- AlO₃Rh [#161]: DFT-r2SCAN ρ 6.18 g/cm3, atomization energy per atom 5.59 eV/atom
- Ir7N2 [P-3m1]: r²SCAN+rVV10 ρ 19.83 g/cm3, energy relative to the most stable decomposition products 292 meV/atom, atomization energy per atom 6.69 eV/atom, DOS at EF 0.75 per eV per atom
- RuSi₃Y₃ [#12]: DFT-r2SCAN ρ 5.28 g/cm3, energy relative to the most stable decomposition products -1 meV/atom, atomization energy per atom 5.58 eV/atom, DOS at EF 0.50 per eV per atom
- As₉Ca₁₁Cd₁₀LaSe₉ [#8]: r²SCAN+rVV10 ρ 5.04 g/cm3, energy relative to the most stable decomposition products 29 meV/atom, atomization energy per atom 3.69 eV/atom
- GeNa₂O₂₄P₆Sb₂Sr [#15]: DFT-r2SCAN ρ 3.70 g/cm3, energy relative to the most stable decomposition products 4 meV/atom, atomization energy per atom 5.09 eV/atom
- N₈Sc₆W [#225]: DFT-r2SCAN ρ 5.29 g/cm3, energy relative to the most stable decomposition products 38 meV/atom, atomization energy per atom 6.49 eV/atom
- MgNiIr [Cmcm]: DFT-r2SCAN ρ 10.61 g/cm3, energy relative to the most stable decomposition products -23 meV/atom, atomization energy per atom 4.81 eV/atom, DOS at EF 0.69 per eV per atom
- Ge₇S₈Tl₂ [#14]: vdW-DF3-opt2 ρ 5.11 g/cm3, energy relative to the most stable decomposition products 34 meV/atom
- C₂Nb₂SnTa [#194]: DFT-r2SCAN ρ 9.98 g/cm3, energy relative to the most stable decomposition products 32 meV/atom, atomization energy per atom 7.10 eV/atom, DOS at EF 0.40 per eV per atom
- CPtRe₂ [#194]: DFT-r2SCAN ρ 19.21 g/cm3, atomization energy per atom 6.77 eV/atom, DOS at EF 0.649 per eV per atom
- Zr2CS2 [P-3m1]: DFT-r2SCAN ρ 4.48 g/cm3, energy relative to the most stable decomposition products 179 meV/atom, atomization energy per atom 6.36 eV/atom, DOS at EF 0.16 per eV per atom
- lithium gallium ditelluride [#115]: r²SCAN+rVV10 ρ 4.73 g/cm3, energy relative to the most stable decomposition products 24 meV/atom, atomization energy per atom 3.11 eV/atom
- CdPd₂Te₆ [#148]: r²SCAN+rVV10 ρ 7.75 g/cm3, energy relative to the most stable decomposition products 59 meV/atom, atomization energy per atom 3.09 eV/atom, DOS at EF 0.38 per eV per atom
- Ba₂O₅Sc₂ [#123]: DFT-PBEsol ρ 5.35 g/cm3, energy relative to the most stable decomposition products 47 meV/atom
- Bi₃Ge₂O₁₁Pt [#16]: DFT-r2SCAN ρ 9.57 g/cm3, energy relative to the most stable decomposition products 27 meV/atom, atomization energy per atom 4.36 eV/atom, DOS at EF 0.13 per eV per atom
- Li₂O₈Ti₃Zn [#198]: DFT-PBEsol ρ 4.03 g/cm3, energy relative to the most stable decomposition products -11 meV/atom; vs experiment: Li2O8Ti3Zn (ordered spinel, P4332): density 3.97 g/cm³ (X-ray density)
- LiGe2N3 [Cmc21]: DFT-r2SCAN ρ 4.86 g/cm3, atomization energy per atom 4.40 eV/atom
- hexagonal tungsten silicide: r²SCAN+rVV10 ρ 10.01 g/cm3, atomization energy per atom 6.27 eV/atom; vs experiment: density 10.12 g/cm³ (CrSi2 type (C40), X-ray density)
- Al₂CuO₁₂Si₄ [#2]: r²SCAN+U+rVV10 ρ 3.34 g/cm3, energy relative to the most stable decomposition products 57 meV/atom
- Fe₇SiZr₄ [#58]: DFT-r2SCAN ρ 7.28 g/cm3, energy relative to the most stable decomposition products 8 meV/atom, atomization energy per atom 5.33 eV/atom, DOS at EF 0.39 per eV per atom
- vanadium(IV) sulfide [#119]: DFT-r2SCAN ρ 3.49 g/cm3, energy relative to the most stable decomposition products 63 meV/atom, atomization energy per atom 4.51 eV/atom, DOS at EF 0.37 per eV per atom
- B₄BiHf₃Hg [#156]: DFT-r2SCAN ρ 12.45 g/cm3, energy relative to the most stable decomposition products 83 meV/atom, atomization energy per atom 5.86 eV/atom, DOS at EF 0.43 per eV per atom
- Ca₅O₈Pb₂ [#71]: DFT-r2SCAN ρ 5.36 g/cm3, energy relative to the most stable decomposition products 74 meV/atom, atomization energy per atom 5.07 eV/atom
- Li₂O₆SnTe [#146]: r²SCAN+rVV10 ρ 5.79 g/cm3, energy relative to the most stable decomposition products 13 meV/atom, atomization energy per atom 4.41 eV/atom
- Al₇O₁₂Sc [#148]: DFT-r2SCAN ρ 3.98 g/cm3, energy relative to the most stable decomposition products 36 meV/atom, atomization energy per atom 6.50 eV/atom
- Ag₂InS₄Tl [#82]: r²SCAN+rVV10 ρ 5.56 g/cm3, energy relative to the most stable decomposition products 30 meV/atom, atomization energy per atom 3.33 eV/atom
- C₆Ca [#166]: r²SCAN+rVV10 ρ 2.59 g/cm3, energy relative to the most stable decomposition products 31 meV/atom, atomization energy per atom 7.00 eV/atom, DOS at EF 0.20 per eV per atom
- F₂HLiMg₁₀O₁₀ [#166]: r²SCAN+rVV10 ρ 3.37 g/cm3, energy relative to the most stable decomposition products 33 meV/atom, atomization energy per atom 5.14 eV/atom
- O₁₄RhRu₃Tl₄ [#166]: DFT-r2SCAN ρ 9.05 g/cm3, energy relative to the most stable decomposition products -14 meV/atom, atomization energy per atom 4.31 eV/atom, DOS at EF 0.27 per eV per atom
- AgScTe₂ [#156]: r²SCAN+rVV10 ρ 5.87 g/cm3, energy relative to the most stable decomposition products 46 meV/atom, atomization energy per atom 3.96 eV/atom
- La3Bi2Se [P-3m1]: r²SCAN+rVV10 ρ 7.55 g/cm3, energy relative to the most stable decomposition products 16 meV/atom, atomization energy per atom 5.03 eV/atom, DOS at EF 0.36 per eV per atom
- ordered ZnSe₀.₃₇₅S₀.₆₂₅ [#217]: r²SCAN+rVV10 ρ 4.67 g/cm3, atomization energy per atom 3.22 eV/atom